Relaxed structures from a DFT study of one Ne atom in amorphous GeSe2

They can include metastable forms, forms that only their symmetry keeps from distorting, and reference structures, such as a clean host or a free molecule. Many lattices were held, and may come from another functional. Learned potentials proposed many of the starting structures, and made any amorphous part.

A cell of the film with one added Ne (34 Ge, 1 Ne and 68 Se atoms), relaxed in r2SCAN+rVV10:
103
Lattice="14.7423 -0.069 0.022 -0.0664 14.4732 -0.4924 0.0221 -0.4959 14.7514" pbc="T T T"
Se 14.588 9.936 -0.259
Se 4.911 13.554 -0.079
Se 5.604 2.894 0.194
Se 2.65 5.6 0.295
Se 6.298 6.34 0.649
Se 10.63 1.796 0.733
Se 3.663 9.716 0.716
Ge 6.887 12.63 0.815
Se 2.323 1.733 1.087
Se 10.156 5.853 1.186
Ge 1.478 10.393 1.412
Ge 4.616 1.165 1.516
Ge 4.29 6.162 1.915
Ge 10.324 3.692 2.15
Ge 7.992 5.707 2.204
Se 6.319 10.803 2.239
Se 1.924 12.62 2.177
Se 8.339 13.825 2.265
Se 13.033 11.523 2.649
Ge 3.452 8.351 2.657
Se 1.12 8.685 3.039
Se 8.127 3.516 3.088
Ne 0.892 4.995 3.265
Se 9.901 10.328 3.263
Se 13.94 0.796 3.431
Ge 14.65 13.076 3.351
Ge 8.057 11.782 3.481
Se 12.24 3.721 3.551
Se 5.202 1.271 3.756
Se 4.696 4.785 3.779
Se 7.919 7.458 3.755
Se 11.829 7.625 4.38
Ge 11.426 11.73 4.373
Ge 2.981 0.521 4.538
Se 4.694 8.868 4.63
Se 10.717 14.001 4.696
Ge 11.847 5.399 5.179
Ge 4.822 6.589 5.346
Ge 14.682 1.104 5.701
Se 1.87 2.484 5.739
Se 7.436 11.93 5.749
Se 0.213 13.309 5.672
Ge 8.446 6.681 5.914
Se 3.863 13.728 5.926
Ge 8.877 13.734 6.221
Se 13.923 5.425 6.325
Se 7.628 1.252 6.374
Se 9.903 4.856 6.425
Ge 11.271 8.7 6.447
Se 12.141 10.909 6.491
Se 2.892 6.105 6.589
Se 8.965 8.765 6.884
Se 6.44 6.008 6.983
Se 12.968 1.723 7.238
Ge 5.556 0.528 7.498
Ge 13.734 3.814 8.019
Se 9.869 13.432 8.382
Se 4.493 2.517 8.465
Ge 3.283 7.404 8.523
Se 12.394 8.058 8.452
Se 1.122 8.322 8.572
Se 5.036 9.033 8.593
Se 6.104 13.475 8.671
Se 1.253 3.743 8.766
Se 2.599 11.971 9.177
Se 8.356 2.43 9.308
Se 8.977 6.171 9.668
Ge 11.349 6.313 9.682
Se 12.173 4.105 9.768
Ge 8.141 0.127 9.875
Se 3.832 5.97 10.34
Ge 4.017 10.405 10.261
Se 8.876 9.922 10.583
Ge 1.688 5.064 10.73
Se 0.235 0.029 10.776
Ge 4.408 2.297 10.83
Ge 0.929 8.623 10.899
Se 14.033 10.279 11.024
Ge 2.188 13.469 10.984
Ge 9.371 7.763 11.409
Se 5.591 11.748 11.425
Ge 7.998 2.611 11.626
Se 11.681 0.96 11.791
Se 5.934 3.781 11.906
Se 0.195 6.534 11.875
Se 11.628 7.242 11.875
Se 2.347 3.015 12.039
Se 2.951 9.169 11.988
Se 4.242 0.266 12.059
Se 8.037 0.313 12.253
Ge 7.235 10.302 12.257
Ge 13.722 0.308 12.807
Se 9.406 4.014 12.888
Se 6.235 8.263 12.893
Ge 14.706 11.313 13.042
Se 2.024 12.55 13.153
Ge 11.115 2.509 13.493
Se 8.33 7.378 13.479
Se 13.08 3.845 13.723
Se 13.063 12.894 13.667
Se 8.457 11.508 13.866
Se 14.347 2.008 14.432
Ge 3.359 2.913 14.479

A cell of the film with one added Ne (34 Ge, 1 Ne and 68 Se atoms), relaxed in r2SCAN+rVV10:
103
Lattice="14.7423 -0.069 0.022 -0.0664 14.4732 -0.4924 0.0221 -0.4959 14.7514" pbc="T T T"
Se 14.576 9.932 -0.246
Se 4.904 13.534 -0.08
Se 5.594 2.88 0.2
Se 2.622 5.569 0.338
Se 6.291 6.332 0.65
Se 10.643 1.808 0.736
Se 3.648 9.702 0.725
Ge 6.885 12.616 0.809
Se 2.312 1.7 1.08
Se 10.161 5.869 1.169
Ge 1.464 10.371 1.433
Ge 4.606 1.145 1.516
Ge 4.288 6.144 1.927
Ge 10.344 3.713 2.142
Ge 8 5.714 2.196
Se 6.323 10.783 2.228
Se 1.924 12.59 2.218
Se 8.33 13.816 2.261
Ge 3.448 8.333 2.663
Se 13.03 11.514 2.667
Se 1.111 8.648 3.047
Se 8.15 3.527 3.085
Se 9.899 10.325 3.273
Se 13.929 0.788 3.415
Ge 14.643 13.074 3.366
Se 12.274 3.757 3.528
Ge 8.049 11.773 3.478
Se 5.189 1.258 3.756
Se 4.711 4.771 3.792
Se 7.936 7.463 3.751
Se 11.841 7.658 4.38
Ge 11.419 11.733 4.383
Ge 2.96 0.525 4.536
Se 4.72 8.854 4.616
Se 10.699 14.001 4.697
Ge 11.872 5.428 5.163
Ge 4.837 6.581 5.349
Ge 14.659 1.122 5.686
Se 1.85 2.498 5.726
Se 7.413 11.925 5.74
Se 0.179 13.337 5.689
Ge 8.46 6.684 5.909
Se 3.838 13.737 5.932
Ne 2.173 10.623 6.026
Ge 8.855 13.726 6.218
Se 13.942 5.455 6.317
Se 7.612 1.249 6.373
Se 9.933 4.869 6.413
Ge 11.271 8.713 6.455
Se 12.129 10.926 6.508
Se 2.896 6.114 6.584
Se 8.965 8.769 6.885
Se 6.458 6.006 6.984
Se 12.942 1.761 7.21
Ge 5.539 0.53 7.499
Ge 13.739 3.835 8.004
Se 9.841 13.411 8.379
Se 4.49 2.524 8.47
Ge 3.28 7.407 8.523
Se 12.393 8.068 8.46
Se 1.11 8.305 8.578
Se 5.024 9.045 8.579
Se 6.084 13.473 8.669
Se 1.256 3.743 8.756
Se 2.587 11.974 9.181
Se 8.352 2.422 9.308
Se 8.982 6.167 9.668
Ge 11.353 6.317 9.686
Se 12.192 4.116 9.768
Ge 8.124 0.119 9.875
Se 3.834 5.968 10.335
Ge 4.012 10.408 10.256
Se 8.874 9.916 10.579
Ge 1.688 5.063 10.725
Se 0.239 0.034 10.78
Ge 4.401 2.296 10.835
Ge 0.928 8.616 10.905
Se 14.032 10.273 11.032
Ge 2.185 13.467 10.993
Ge 9.37 7.759 11.41
Se 5.591 11.747 11.419
Ge 7.992 2.604 11.625
Se 11.676 0.951 11.79
Se 5.93 3.775 11.913
Se 0.202 6.528 11.888
Se 11.627 7.242 11.88
Se 2.343 3.017 12.041
Se 2.954 9.168 11.985
Se 4.241 0.264 12.062
Se 8.028 0.306 12.253
Ge 7.233 10.298 12.25
Ge 13.719 0.306 12.806
Se 9.401 4.009 12.885
Se 6.23 8.261 12.888
Ge 14.704 11.307 13.05
Se 2.024 12.539 13.158
Ge 11.115 2.509 13.486
Se 8.323 7.376 13.478
Se 13.079 3.847 13.702
Se 13.063 12.893 13.669
Se 8.457 11.502 13.859
Se 14.348 2.015 14.421
Ge 3.347 2.895 14.49

A cell of the film with one added Ne (34 Ge, 1 Ne and 68 Se atoms), relaxed in r2SCAN+rVV10:
103
Lattice="14.7423 -0.069 0.022 -0.0664 14.4732 -0.4924 0.0221 -0.4959 14.7514" pbc="T T T"
Se 14.589 9.931 -0.252
Se 4.916 13.549 -0.085
Se 5.585 2.9 0.2
Se 2.599 5.58 0.359
Se 10.625 1.811 0.724
Se 6.271 6.354 0.657
Se 3.658 9.709 0.727
Ge 6.889 12.625 0.815
Se 2.309 1.704 1.081
Se 10.141 5.879 1.163
Ne 13.514 6.866 1.345
Ge 1.477 10.399 1.422
Ge 4.606 1.158 1.514
Ge 4.271 6.166 1.939
Ge 10.329 3.72 2.127
Ge 7.984 5.723 2.194
Se 6.324 10.798 2.242
Se 1.923 12.632 2.168
Se 8.34 13.821 2.265
Ge 3.45 8.365 2.684
Se 13.039 11.511 2.652
Se 8.138 3.534 3.08
Se 1.129 8.734 3.097
Se 9.906 10.324 3.261
Ge 14.649 13.076 3.347
Se 13.924 0.79 3.421
Se 12.264 3.755 3.507
Ge 8.062 11.779 3.482
Se 5.195 1.269 3.753
Se 4.708 4.788 3.796
Se 7.923 7.468 3.754
Se 11.837 7.649 4.368
Ge 11.431 11.726 4.373
Ge 2.972 0.528 4.537
Se 4.716 8.872 4.646
Se 10.722 13.998 4.692
Ge 11.868 5.418 5.151
Ge 4.84 6.592 5.359
Ge 14.671 1.108 5.689
Se 1.854 2.495 5.729
Se 0.211 13.316 5.668
Se 7.445 11.929 5.751
Ge 8.46 6.682 5.907
Se 3.852 13.74 5.933
Ge 8.884 13.734 6.223
Se 13.939 5.435 6.304
Se 7.631 1.249 6.37
Se 9.929 4.863 6.403
Ge 11.277 8.705 6.446
Se 12.139 10.916 6.498
Se 2.904 6.107 6.593
Se 8.972 8.765 6.883
Se 6.462 6.007 6.99
Se 12.955 1.737 7.219
Ge 5.556 0.531 7.497
Ge 13.736 3.823 7.998
Se 12.402 8.054 8.446
Se 9.883 13.447 8.385
Se 4.497 2.523 8.466
Ge 3.286 7.409 8.526
Se 1.127 8.331 8.561
Se 5.043 9.034 8.597
Se 6.111 13.473 8.662
Se 1.253 3.74 8.753
Se 2.596 11.968 9.167
Se 8.352 2.434 9.305
Se 8.978 6.17 9.661
Ge 11.35 6.313 9.678
Se 12.181 4.109 9.754
Ge 8.143 0.13 9.872
Se 3.825 5.971 10.342
Ge 4.017 10.409 10.256
Se 8.876 9.921 10.581
Ge 1.678 5.063 10.72
Se 0.214 0.005 10.756
Ge 4.396 2.301 10.832
Ge 0.927 8.625 10.889
Se 14.027 10.275 11.024
Ge 2.175 13.466 10.972
Ge 9.368 7.759 11.405
Se 5.592 11.753 11.419
Ge 7.987 2.613 11.621
Se 11.661 0.939 11.778
Se 5.924 3.781 11.911
Se 0.189 6.537 11.866
Se 11.624 7.239 11.872
Se 4.229 0.265 12.049
Se 2.337 3.023 12.043
Se 2.948 9.174 11.982
Se 8.028 0.315 12.249
Ge 7.234 10.306 12.252
Ge 13.706 0.29 12.788
Se 9.404 4.015 12.873
Se 6.227 8.268 12.882
Ge 14.704 11.306 13.044
Se 2.019 12.549 13.143
Ge 11.107 2.503 13.472
Se 8.316 7.372 13.47
Se 13.075 3.833 13.683
Se 13.055 12.883 13.661
Se 8.458 11.503 13.865
Se 14.34 1.999 14.4
Ge 3.335 2.91 14.498

A cell of the film with one added Ne (34 Ge, 1 Ne and 68 Se atoms), relaxed in r2SCAN+rVV10:
103
Lattice="14.7423 -0.069 0.022 -0.0664 14.4732 -0.4924 0.0221 -0.4959 14.7514" pbc="T T T"
Se 14.589 9.957 -0.248
Se 4.908 13.574 -0.057
Se 5.608 2.912 0.213
Se 2.652 5.617 0.311
Se 6.298 6.36 0.673
Se 3.662 9.73 0.73
Se 10.637 1.815 0.752
Ge 6.885 12.646 0.829
Se 2.324 1.748 1.106
Se 10.158 5.871 1.207
Ge 1.48 10.417 1.422
Ge 4.617 1.187 1.539
Ge 4.287 6.181 1.938
Ge 10.33 3.71 2.17
Ge 7.993 5.723 2.225
Se 1.921 12.643 2.187
Se 6.318 10.818 2.252
Se 8.337 13.841 2.28
Ge 3.447 8.373 2.677
Se 13.03 11.536 2.665
Se 8.133 3.531 3.108
Se 1.115 8.723 3.06
Se 9.897 10.341 3.283
Se 13.932 0.809 3.448
Ne 0.946 5.147 3.381
Ge 14.647 13.09 3.366
Ge 8.054 11.797 3.495
Se 12.252 3.741 3.568
Se 5.198 1.292 3.778
Se 4.699 4.805 3.802
Se 7.922 7.478 3.774
Se 11.838 7.655 4.394
Ge 11.425 11.741 4.392
Ge 2.971 0.55 4.554
Se 4.701 8.891 4.644
Se 10.711 14.01 4.716
Ge 11.857 5.428 5.188
Ge 4.829 6.613 5.363
Ge 14.672 1.117 5.718
Se 0.21 13.323 5.688
Se 1.853 2.506 5.762
Se 7.421 11.944 5.759
Ge 8.452 6.708 5.933
Se 3.848 13.758 5.949
Ge 8.867 13.741 6.239
Se 13.923 5.451 6.349
Se 7.626 1.264 6.393
Se 9.913 4.885 6.437
Ge 11.277 8.717 6.468
Se 12.146 10.927 6.51
Se 2.889 6.132 6.592
Se 8.971 8.791 6.903
Se 6.446 6.032 7.001
Se 12.953 1.742 7.248
Ge 5.549 0.548 7.517
Ge 13.728 3.829 8.032
Se 9.851 13.43 8.401
Se 4.504 2.547 8.483
Ge 3.281 7.424 8.529
Se 12.392 8.074 8.476
Se 1.121 8.344 8.576
Se 5.035 9.054 8.601
Se 6.094 13.493 8.688
Se 1.252 3.754 8.769
Se 2.599 11.993 9.186
Se 8.363 2.443 9.328
Se 8.974 6.188 9.69
Ge 11.346 6.325 9.703
Se 12.179 4.12 9.792
Ge 8.132 0.141 9.893
Se 3.83 5.986 10.342
Ge 4.015 10.424 10.27
Se 8.876 9.943 10.599
Ge 1.684 5.078 10.733
Se 0.243 0.058 10.787
Ge 4.407 2.32 10.847
Ge 0.928 8.64 10.904
Se 14.034 10.297 11.032
Ge 2.192 13.489 10.994
Ge 9.372 7.784 11.426
Se 5.588 11.764 11.439
Ge 7.999 2.625 11.645
Se 11.68 0.978 11.807
Se 5.936 3.799 11.926
Se 0.193 6.551 11.88
Se 11.628 7.26 11.893
Se 2.95 9.184 11.994
Se 4.245 0.287 12.072
Se 2.347 3.037 12.053
Se 8.033 0.327 12.272
Ge 7.233 10.319 12.271
Ge 13.725 0.327 12.816
Se 9.405 4.03 12.91
Se 6.236 8.278 12.907
Ge -0.031 11.401 13.028
Se 2.03 12.566 13.161
Ge 11.118 2.528 13.511
Se 8.331 7.398 13.497
Se 13.084 3.863 13.741
Se 13.068 12.912 13.674
Se 8.454 11.526 13.879
Se 14.352 2.025 14.442
Ge 3.362 2.929 14.497

A cell of the film with one added Ne (34 Ge, 1 Ne and 68 Se atoms), relaxed in r2SCAN+rVV10:
103
Lattice="14.7423 -0.069 0.022 -0.0664 14.4732 -0.4924 0.0221 -0.4959 14.7514" pbc="T T T"
Se 14.586 9.905 -0.256
Se 4.9 13.516 -0.094
Se 5.584 2.854 0.18
Se 2.622 5.549 0.315
Se 6.296 6.288 0.646
Se 10.636 1.746 0.734
Se 3.658 9.687 0.706
Ge 6.875 12.593 0.802
Se 2.302 1.68 1.066
Se 10.154 5.798 1.176
Ge 1.477 10.366 1.416
Ge 4.596 1.125 1.502
Ge 4.284 6.118 1.911
Ge 10.33 3.642 2.149
Ge 7.992 5.651 2.2
Se 6.308 10.767 2.228
Se 1.924 12.59 2.196
Se 8.324 13.79 2.255
Ge 3.456 8.317 2.644
Se 13.035 11.482 2.651
Se 1.123 8.647 3.034
Se 8.134 3.463 3.091
Se 9.893 10.295 3.247
Se 13.918 0.761 3.401
Ge 14.64 13.05 3.351
Se 12.259 3.695 3.536
Ge 8.047 11.746 3.47
Se 5.181 1.234 3.742
Se 7.934 7.406 3.746
Se 4.693 4.75 3.782
Se 11.82 7.607 4.36
Ge 11.417 11.694 4.363
Ge 2.96 0.497 4.531
Se 4.73 8.834 4.598
Se 10.706 13.964 4.684
Ge 11.854 5.381 5.154
Ge 4.832 6.562 5.335
Ge 14.648 1.096 5.671
Se 1.843 2.469 5.708
Se 7.43 11.89 5.739
Se 0.177 13.312 5.673
Ge 8.45 6.636 5.909
Se 3.842 13.699 5.918
Ne 2.009 10.521 6.016
Ge 8.87 13.694 6.214
Se 13.928 5.424 6.3
Se 7.619 1.212 6.362
Se 9.923 4.822 6.415
Ge 11.263 8.668 6.435
Se 12.126 10.88 6.485
Se 2.886 6.102 6.565
Se 8.958 8.726 6.871
Se 6.442 5.971 6.978
Se 12.937 1.732 7.203
Ge 5.545 0.491 7.485
Ge 13.731 3.809 7.99
Se 4.488 2.486 8.448
Se 12.38 8.028 8.444
Se 9.863 13.401 8.375
Ge 3.27 7.383 8.511
Se 1.098 8.277 8.567
Se 5.013 9.021 8.572
Se 1.249 3.721 8.736
Se 6.095 13.438 8.656
Se 2.579 11.942 9.165
Se 8.348 2.397 9.304
Se 8.969 6.128 9.662
Ge 11.34 6.28 9.674
Se 12.19 4.085 9.76
Ge 8.129 0.092 9.864
Se 3.825 5.939 10.32
Ge 3.996 10.378 10.252
Se 8.852 9.882 10.566
Ge 1.678 5.035 10.71
Se 0.199 -0.023 10.769
Ge 4.383 2.263 10.813
Ge 0.913 8.586 10.893
Se 14.018 10.243 11.023
Ge 2.163 13.435 10.973
Ge 9.359 7.727 11.398
Se 5.576 11.713 11.416
Ge 7.973 2.57 11.62
Se 11.652 0.915 11.79
Se 5.91 3.743 11.895
Se 0.19 6.496 11.874
Se 11.617 7.213 11.865
Se 4.218 0.233 12.042
Se 2.323 2.984 12.021
Se 2.939 9.132 11.975
Se 8.009 0.271 12.242
Ge 7.217 10.262 12.244
Ge 13.695 0.267 12.802
Se 9.37 3.965 12.903
Se 6.224 8.22 12.885
Ge 14.697 11.278 13.04
Se 2.017 12.509 13.139
Ge 11.091 2.467 13.492
Se 8.322 7.344 13.47
Se 13.053 3.809 13.703
Se 13.058 12.859 13.679
Se 8.442 11.467 13.851
Se 14.333 1.98 14.409
Ge 3.336 2.869 14.466
